According to DD-RSH-CAM, an interstitial Ru atom in zinc blende CdS (space group F-43m, #216) has a distance between Ru and its nearest neighbor S in the +3 charge state of 2.40 Å, a distance between Ru and its nearest neighbor S in the +2 charge state of 2.41 Å and a distance between Ru and its nearest neighbor S in the +1 charge state of 2.56 Å.

At the DD-RSH-CAM level, a Ru atom occupying a W lattice site in 2H-WS<sub>2</sub> (space group P6<sub>3</sub>/mmc, #194) shows a distance between Ru and its nearest neighbor S in the +1 charge state of 2.34 Å, a magnitude of the Ru displacement from its lattice site for defect charge +1 of 0.14 Å, a distance between Ru and its nearest neighbor S in the 0 charge state of 2.31 Å, a magnitude of the Ru displacement from its lattice site for defect charge 0 of 0.28 Å, a distance between Ru and its nearest neighbor S in the -1 charge state of 2.28 Å and a magnitude of the Ru displacement from its lattice site for defect charge -1 of 0.37 Å.